With HSE06 at r2SCAN's lattice, we obtain for C on Si's site next to P on Si's site in 4H-SiC (P63mc) (4H polytype, charge -1, C1 symmetry) (remark: further local modes may be missing) a minimum P-C bond distance at the defect site of 1.705 Å and an interatomic distance d_C–C from the defect C, averaged over 3 adjacent C atoms of 1.601 Å.